At the r2SCAN+U level, monoclinic PuPb₂RbBr₈ (space group P2/m) shows an average volume of rubidium atoms by Bader partitioning of 28.5 Å3, an average volume of lead atoms by Bader partitioning of 26.7 Å3, an average volume of plutonium atoms by Bader partitioning of 21.8 Å3 and an average volume of bromine atoms by Bader partitioning of 42.9 Å3.
At the r2SCAN+rVV10 level, monoclinic Al₂Ag₂Te₃Se (space group C2) shows an average volume of silver atoms by Bader partitioning of 24.5 Å3, an average volume of aluminum atoms by Bader partitioning of 7.9 Å3, an average volume of tellurium atoms by Bader partitioning of 43.1 Å3 and an average volume of selenium atoms by Bader partitioning of 35.4 Å3.
According to r2SCAN, tetragonal RhTiHf (space group I4mm) has an average volume of hafnium atoms by Bader partitioning of 17.4 Å3, an average volume of titanium atoms by Bader partitioning of 11.8 Å3 and an average volume of rhodium atoms by Bader partitioning of 21.5 Å3.
According to r2SCAN+rVV10, trigonal Bi₃Pt₂Te (space group P-3m1) has an average volume of platinum atoms by Bader partitioning of 23.4 Å3, an average volume of bismuth atoms by Bader partitioning of 27.8 Å3 and an average volume of tellurium atoms by Bader partitioning of 28.4 Å3.
According to r2SCAN, C-type praseodymium sesquioxide has an average volume of praseodymium atoms by Bader partitioning of 18.6 Å3 and an average volume of oxygen atoms by Bader partitioning of 17.3 Å3.
According to r2SCAN, orthorhombic Ru₄Ti₃Hf (space group Pmmm) has an average volume of hafnium atoms by Bader partitioning of 12.2 Å3, an average volume of titanium atoms by Bader partitioning of 9.3 Å3 and an average volume of ruthenium atoms by Bader partitioning of 20.1 Å3.
According to r2SCAN, tetragonal PtK₃H₅ (space group P4/mbm) has an average volume of potassium atoms by Bader partitioning of 21.8 Å3, an average volume of platinum atoms by Bader partitioning of 30.6 Å3 and an average volume of hydrogen atoms by Bader partitioning of 11.8 Å3.
According to r2SCAN, orthorhombic FeCrTi (space group Amm2) has an average volume of titanium atoms by Bader partitioning of 10.5 Å3, an average volume of chromium atoms by Bader partitioning of 13.9 Å3 and an average volume of iron atoms by Bader partitioning of 15.0 Å3.
According to r2SCAN, hexagonal Al₃NiCo₂Zr₃ (space group P-62m) has an average volume of zirconium atoms by Bader partitioning of 14.3 Å3, an average volume of cobalt atoms by Bader partitioning of 20.4 Å3, an average volume of nickel atoms by Bader partitioning of 24.0 Å3 and an average volume of aluminum atoms by Bader partitioning of 11.3 Å3.
According to r2SCAN, monoclinic arsenic dioxide (AsO₂) (space group C2/c) has an average volume of arsenic atoms by Bader partitioning of 9.4 Å3 and an average volume of oxygen atoms by Bader partitioning of 11.0 Å3.
At the r2SCAN+rVV10 level, monoclinic PaLa₂K₂Se₆ (space group C2/m) shows an average volume of potassium atoms by Bader partitioning of 22.5 Å3, an average volume of lanthanum atoms by Bader partitioning of 22.4 Å3, an average volume of protactinium atoms by Bader partitioning of 21.6 Å3 and an average volume of selenium atoms by Bader partitioning of 41.8 Å3.
At the r2SCAN+rVV10 level, Ba6Bi2NS (space group Fm-3m) shows an average volume of barium atoms by Bader partitioning of 31.1 Å3, an average volume of bismuth atoms by Bader partitioning of 68.0 Å3, an average volume of nitrogen atoms by Bader partitioning of 18.7 Å3 and an average volume of sulfur atoms by Bader partitioning of 31.1 Å3.
At the r2SCAN level, tetragonal Cu₁₂Pd₃Rh (space group P4/mmm) shows an average volume of rhodium atoms by Bader partitioning of 15.6 Å3, an average volume of palladium atoms by Bader partitioning of 15.6 Å3 and an average volume of copper atoms by Bader partitioning of 11.2 Å3.
According to r2SCAN+rVV10, triclinic C₁₀H₁₂AgN₃O₆ (space group P-1) has an average volume of silver atoms by Bader partitioning of 21.1 Å3, an average volume of carbon atoms by Bader partitioning of 9.7 Å3, an average volume of oxygen atoms by Bader partitioning of 16.5 Å3, an average volume of nitrogen atoms by Bader partitioning of 10.1 Å3 and an average volume of hydrogen atoms by Bader partitioning of 4.6 Å3.
At the r2SCAN level, LaMg14Al (space group P-6m2) shows an average volume of lanthanum atoms by Bader partitioning of 52.3 Å3, an average volume of magnesium atoms by Bader partitioning of 19.5 Å3 and an average volume of aluminum atoms by Bader partitioning of 50.9 Å3.
According to r2SCAN, CrRh3Ga2 (space group P-3m1) has an average volume of chromium atoms by Bader partitioning of 9.8 Å3, an average volume of rhodium atoms by Bader partitioning of 16.6 Å3 and an average volume of gallium atoms by Bader partitioning of 11.1 Å3.